Simulation summary

[N12] C4GaHf8InTe2 (Imm2): density of states within about 0.4 eV of the Fermi level = 0.266 states/eV per atom
[LDA] TiAl3 (titanium trialuminide) (I4/mmm): density of states within about 0.4 eV of the Fermi level = 0.391 states/eV per atom
[GGA-PBEsol] BaBr2H4O2 (C2/c), N-for-O substitution, 1 out of 16 (remark: doubtful: two programs disagree under PBEsol): largest spin moment on one atom = 0.274 μB
[r2SCAN+SOC] GaNbPt6 (P4/mmm), neutral Pt on the Ga site, supercell size: 32 atoms: density of states within about 0.4 eV of the Fermi level = 0.518 states/eV per atom
[HSE] PtSrZn (Pnma), Cd-for-Zn substitution, doped with 25% cadmium: density of states within about 0.4 eV of the Fermi level = 0.297 states/eV per atom
[r²SCAN] KNaLaNbO5 (P4/nmm): formation energy = -2.93 eV per atom
[WC] CaBi2F8 (I4/mmm), (101) surface, 10.0 Å film: ionization potential = 7.74 eV
[GGA-PBEsol] Ba2InSe5Y (P2_1), Bi-for-Se substitution (next to 1 Y), 1 out of 20: net spin moment of the cell = 1 μB, largest spin moment on one atom = 0.373 μB
[SCAN] Li2SrAsH (Cmcm), (100) surface, 8.4 Å film (remark: doubtful: it includes the strain energy of another functional's geometry): surface energy = 0.72 J/m²
[GGA-PBEsol] Mo2Nb6Ta (C2/m), (100)-oriented surface, 9.7-Å-thick slab: density of states within about 0.2 eV of the Fermi level = 1.028 states/eV per atom
[rev-vdW-DF2] Pt4Au5 (I4/mmm): density of states within about 0.4 eV of the Fermi level = 0.815 states/eV per atom
[r²SCAN] IrO4PtRaSe2 (C2): formation energy = -0.91 eV per atom
[LDA] Al2BaGe2La (P-3m1), Ga-for-Al substitution, 1 out of 8: density of states within about 0.4 eV of the Fermi level = 0.458 states/eV per atom
[SG4] Mg5Zr3Ta (Imm2): formation energy = 0.07 eV per atom
[r²SCAN] BaCaTe4 (P4/nbm): formation energy = -1.32 eV per atom
[rev-vdW-DF2] AlCu2Ti (Fm-3m): density of states within about 0.4 eV of the Fermi level = 0.452 states/eV per atom
[HSE] β-osmium tetraphosphide (P-1), (001)-oriented surface, 18.7-Å-thick slab: calculated smallest direct gap = 1.235 eV [measured: bulk OsP4 (h, triclinic, P-1): band gap 0.6 eV (powder, 450 to 500 K, thermal gap, twice the resistivity activation energy, resistivity vs temperature)]
[SevenNet-l3i5 (machine-learned potential)] AuBi2Sb (R-3m), (10-10)-oriented surface, 11.2-Å-thick slab: surface energy = 0.36 J/m²
[WC] Au8FeMnZn6 (I4/mmm): net magnetic moment = 0.44 μB per atom
[HSE06+D3(BJ)] BrCuH6N2 (C2/c), Te-for-Br substitution, doped with 16.7% tellurium: calculated widest gap near the Fermi level = 2.253 eV, calculated gap between filled and empty levels = 0.874 eV, net spin moment of the cell = 1 μB, largest spin moment on one atom = 0.295 μB
[HSE] As3Ga5NP (Imm2): calculated band gap = 0.84 eV
[r²SCAN] Al3Hf2Ni (P6_3/mmc): lattice constant a = 5.221 Å, lattice constant c = 8.164 Å
[HISS] V2Pd5 (C2/c), (110) surface, 8.7 Å film: calculated band gap = 0.00 eV
[PET-OMat-S (machine-learned potential)] C15 Co2Nb (Fd-3m), Mg-for-Co substitution, 1 out of 16: substitution energy = 1.17 eV